Simulation summary

We ran GGA-PBEsol on Cr substituting for Ni in B2 NiAl [Pm-3m] (25% Cr) (remark: doubtful: the average over energy may be far from the value at the Fermi level itself, and can even change the other way) and found that its electronic DOS in a window of about ±0.4 eV centered on the Fermi energy is 0.679 states/eV per atom. When BaAg2Te2(010) surface [Pnma] (film 9.2 angstroms in thickness) is calculated with HSE, the calculated band-gap energy is 1.9 eV. When a Pb substitutional on As (PbAs) in Sb2AsS2 [C2/m] (1-in-6 replacement) is calculated with MACE-MPA-0+D3(BJ) (machine-learned potential), the energy of substitution is 0.5 eV. We ran HISS+SOC on Ga3Al2PAs4(010) surface [Cm] (film 6.0 angstroms in thickness) and found that its calculated smallest direct gap is 1.334 eV. When CuCdHgAlSe4 [I-4] is calculated with TM, the formation energy is -0.4 eV per atom. When HfFeNi4 [R3m] is calculated with GGA-PBEsol, the compression modulus is 204 GPa. When a Ga substitutional on In (GaIn) in La2Pt2In [P4/mbm] (1-in-6 replacement) is calculated with r²SCAN, the electronic DOS in a window of about ±0.4 eV centered on the Fermi energy is 0.601 states/eV per atom. We ran r2SCAN+rVV10 on ZnPbF6(11-20) surface [R-3] (film 13.1 angstroms in thickness) (remark: doubtful: it includes the strain energy of another functional's geometry) and found that its surface energy γ is 0.8 J m⁻². We ran HSE on a neutral Ni-on-Sb antisite in NiSbO2 [C2221] (32-atom cell, from the pure elements) (remark: doubtful: it includes the strain energy of another functional's geometry) and found that its defect formation enthalpy ΔH_f is 0.0 eV. We ran HSE on CuGa2PSe2 [I-4m2] and found that its modulus of rigidity (Hill average) is 37.29 GPa, its Young's modulus E in the Hill approximation is 95.44 GPa, its C11 is 133.5 GPa, its C12 is 30.12 GPa, its C13 is 54.70 GPa and its C33 is 103.9 GPa. When a sheet of GaAlSe3 is calculated with HSE, the ionization potential (IP) is 6.8 eV. When TiNi3Zn2(10-10) surface [P-3m1] (film 10.6 angstroms in thickness) is calculated with HISS, the electronic DOS in a window of about ±0.2 eV centered on the Fermi energy is 0.423 states/eV per atom.